Simulation summary

Compound	Case	Functional	Remark	Result
an isolated pair of neutral Rb and Au atoms	lowest electronic state found, spin-unrestricted	scalar-relativistic r2SCAN	spin-contaminated, so the true ground state's may differ	net number of unpaired spins (0.45 Å apart) 0.00
an isolated pair of neutral Ge and Ru atoms	lowest electronic state found, spin-unrestricted	scalar-relativistic CCSD(T)	unlike r2SCAN's	net number of unpaired spins (1.5 Å apart) 0.00
isolated neutral Ar–Bi atom pair	different orbitals for different spins, lowest state found	scalar-relativistic Hartree-Fock	unlike r2SCAN's	net number of unpaired spins (0.6 Å apart) 5; net number of unpaired spins (2.4 Å apart) 3
isolated neutral Ne–Se atom pair	different orbitals for different spins, lowest state found	scalar-relativistic r2SCAN	-	net number of unpaired spins (0.45 Å apart) 0.00; net number of unpaired spins (0.6 Å apart) 0.00; net number of unpaired spins (0.7 Å apart) 0.00; net number of unpaired spins (0.8 Å apart) 0.00; net number of unpaired spins (0.9 Å apart) 0.00; net number of unpaired spins (1 Å apart) 0.00
isolated neutral Cr–La atom pair	different orbitals for different spins, lowest state found	scalar-relativistic PBE0	unlike r2SCAN's	net number of unpaired spins (0.4 Å apart) 3; net number of unpaired spins (1.6 Å apart) 3
isolated neutral Pd–Hf atom pair	different orbitals for different spins, lowest state found	scalar-relativistic Hartree-Fock	unlike r2SCAN's	net number of unpaired spins (0.8 Å apart) 4; net number of unpaired spins (1 Å apart) 4; net number of unpaired spins (1.1 Å apart) 4; net number of unpaired spins (1.8 Å apart) 0.00; net number of unpaired spins (2 Å apart) 0.00; net number of unpaired spins (2.2 Å apart) 0.00
isolated neutral Na–Cr atom pair	different orbitals for different spins, lowest state found	scalar-relativistic r2SCAN	-	net number of unpaired spins (1 Å apart) 3; net number of unpaired spins (1.1 Å apart) 3; net number of unpaired spins (1.2 Å apart) 5; net number of unpaired spins (1.3 Å apart) 5; net number of unpaired spins (1.4 Å apart) 5; net number of unpaired spins (1.5 Å apart) 5
isolated neutral P–Y atom pair	different orbitals for different spins, lowest state found	scalar-relativistic MP2	unlike r2SCAN's	net number of unpaired spins (1.2 Å apart) 0.00; net number of unpaired spins (1.3 Å apart) 0.00; net number of unpaired spins (1.5 Å apart) 0.00
an isolated pair of neutral He and Ca atoms	lowest electronic state found, spin-unrestricted	scalar-relativistic r2SCAN	-	net number of unpaired spins (0.25 Å apart) 2; net number of unpaired spins (0.3 Å apart) 2; net number of unpaired spins (0.35 Å apart) 2; net number of unpaired spins (0.4 Å apart) 2; net number of unpaired spins (0.45 Å apart) 2; net number of unpaired spins (0.5 Å apart) 2
isolated neutral Pd–Pb atom pair	different orbitals for different spins, lowest state found	scalar-relativistic MP2	unlike r2SCAN's	net number of unpaired spins (1.5 Å apart) 0.00; net number of unpaired spins (1.6 Å apart) 0.00
isolated neutral Zn–I atom pair	different orbitals for different spins, lowest state found	scalar-relativistic r2SCAN	-	net number of unpaired spins (1.3 Å apart) 1; net number of unpaired spins (1.4 Å apart) 1; net number of unpaired spins (1.5 Å apart) 1; net number of unpaired spins (1.6 Å apart) 1; net number of unpaired spins (1.8 Å apart) 1; net number of unpaired spins (2 Å apart) 1
isolated neutral C–Re atom pair	different orbitals for different spins, lowest state found	scalar-relativistic r2SCAN	-	net number of unpaired spins (0.5 Å apart) 1; net number of unpaired spins (0.6 Å apart) 1; net number of unpaired spins (0.7 Å apart) 1; net number of unpaired spins (0.8 Å apart) 3; net number of unpaired spins (1 Å apart) 3; net number of unpaired spins (1.1 Å apart) 3
isolated neutral As–Lu atom pair	different orbitals for different spins, lowest state found	scalar-relativistic LDA	unlike r2SCAN's	net number of unpaired spins (1.2 Å apart) 0.00
an isolated pair of neutral Ga and Sr atoms	lowest electronic state found, spin-unrestricted	scalar-relativistic r2SCAN	-	net number of unpaired spins (0.6 Å apart) 3; net number of unpaired spins (0.7 Å apart) 3; net number of unpaired spins (0.8 Å apart) 3; net number of unpaired spins (0.9 Å apart) 1; net number of unpaired spins (1 Å apart) 1; net number of unpaired spins (1.1 Å apart) 1
isolated neutral Mg–Os atom pair	different orbitals for different spins, lowest state found	scalar-relativistic r2SCAN	-	net number of unpaired spins (0.6 Å apart) 0.00; net number of unpaired spins (1 Å apart) 0.00; net number of unpaired spins (1.1 Å apart) 0.00; net number of unpaired spins (1.2 Å apart) 0.00; net number of unpaired spins (1.3 Å apart) 0.00; net number of unpaired spins (1.4 Å apart) 2
isolated neutral Ga–I atom pair	different orbitals for different spins, lowest state found	scalar-relativistic ωB97M-V	unlike r2SCAN's	net number of unpaired spins (0.6 Å apart) 2
isolated neutral Sr–Os atom pair	different orbitals for different spins, lowest state found	scalar-relativistic CCSD(T)	unlike r2SCAN's	net number of unpaired spins (1.8 Å apart) 0.00
isolated neutral F–V atom pair	different orbitals for different spins, lowest state found	scalar-relativistic r2SCAN	-	net number of unpaired spins (0.4 Å apart) 0.00; net number of unpaired spins (0.45 Å apart) 0.00; net number of unpaired spins (0.6 Å apart) 2; net number of unpaired spins (0.7 Å apart) 2; net number of unpaired spins (0.8 Å apart) 2; net number of unpaired spins (0.9 Å apart) 2
isolated neutral Ag–Te atom pair	different orbitals for different spins, lowest state found	scalar-relativistic Hartree-Fock	unlike r2SCAN's	net number of unpaired spins (0.45 Å apart) 3; net number of unpaired spins (0.5 Å apart) 3
an isolated pair of neutral Cl and Kr atoms	lowest electronic state found, spin-unrestricted	scalar-relativistic r2SCAN	-	net number of unpaired spins (1.8 Å apart) 1; net number of unpaired spins (2 Å apart) 1; net number of unpaired spins (2.2 Å apart) 1; net number of unpaired spins (2.4 Å apart) 1; net number of unpaired spins (2.6 Å apart) 1; net number of unpaired spins (2.8 Å apart) 1
isolated neutral Ti–Re atom pair	different orbitals for different spins, lowest state found	scalar-relativistic r2SCAN	-	net number of unpaired spins (0.7 Å apart) 1; net number of unpaired spins (0.8 Å apart) 1; net number of unpaired spins (0.9 Å apart) 1; net number of unpaired spins (1 Å apart) 1; net number of unpaired spins (1.1 Å apart) 1; net number of unpaired spins (1.2 Å apart) 1
an isolated pair of neutral Hf and Pb atoms	lowest electronic state found, spin-unrestricted	scalar-relativistic PBE0	unlike r2SCAN's	net number of unpaired spins (1.2 Å apart) 2; net number of unpaired spins (1.5 Å apart) 0.00
neutral Os atom interacting with a second neutral Os atom in vacuum	different orbitals for different spins, lowest state found	scalar-relativistic ωB97M-V	unlike r2SCAN's	net number of unpaired spins (0.6 Å apart) 0.00; net number of unpaired spins (0.7 Å apart) 4; net number of unpaired spins (0.8 Å apart) 4; net number of unpaired spins (0.9 Å apart) 4; net number of unpaired spins (2 Å apart) 2
an isolated pair of neutral C and V atoms	lowest electronic state found, spin-unrestricted	scalar-relativistic r2SCAN	-	net number of unpaired spins (0.1 Å apart) 1; net number of unpaired spins (0.125 Å apart) 1; net number of unpaired spins (0.15 Å apart) 1; net number of unpaired spins (0.2 Å apart) 1; net number of unpaired spins (0.25 Å apart) 1; net number of unpaired spins (0.3 Å apart) 1
isolated neutral Ne–Sb atom pair	different orbitals for different spins, lowest state found	scalar-relativistic ωB97M-V	unlike r2SCAN's	net number of unpaired spins (2 Å apart) 1
isolated neutral Cr–Ge atom pair	different orbitals for different spins, lowest state found	scalar-relativistic r2SCAN	spin-contaminated, so the true ground state's may differ	net number of unpaired spins (1.6 Å apart) 4; net number of unpaired spins (1.8 Å apart) 4; net number of unpaired spins (2 Å apart) 4; net number of unpaired spins (2.2 Å apart) 4
isolated neutral Na–Tc atom pair	different orbitals for different spins, lowest state found	scalar-relativistic PBE0	unlike r2SCAN's	net number of unpaired spins (0.2 Å apart) 2
isolated neutral Fe–Cu atom pair	different orbitals for different spins, lowest state found	scalar-relativistic ωB97M-V	unlike r2SCAN's	net number of unpaired spins (1.8 Å apart) 3; net number of unpaired spins (2 Å apart) 3
isolated neutral Kr–Cs atom pair	different orbitals for different spins, lowest state found	scalar-relativistic r2SCAN	-	net number of unpaired spins (0.7 Å apart) 1; net number of unpaired spins (0.8 Å apart) 1; net number of unpaired spins (0.9 Å apart) 1; net number of unpaired spins (1 Å apart) 1; net number of unpaired spins (1.1 Å apart) 3; net number of unpaired spins (1.2 Å apart) 3
isolated neutral Cl–K atom pair	different orbitals for different spins, lowest state found	scalar-relativistic LDA	unlike r2SCAN's	net number of unpaired spins (0.7 Å apart) 2; net number of unpaired spins (1 Å apart) 0.00
isolated neutral Sc–Rh atom pair	different orbitals for different spins, lowest state found	scalar-relativistic MP2	unlike r2SCAN's	net number of unpaired spins (0.45 Å apart) 2; net number of unpaired spins (0.5 Å apart) 2
isolated neutral Ar–Sr atom pair	different orbitals for different spins, lowest state found	scalar-relativistic r2SCAN	-	net number of unpaired spins (1.2 Å apart) 2; net number of unpaired spins (1.3 Å apart) 0.00; net number of unpaired spins (1.4 Å apart) 0.00; net number of unpaired spins (1.5 Å apart) 0.00; net number of unpaired spins (1.6 Å apart) 0.00; net number of unpaired spins (1.8 Å apart) 0.00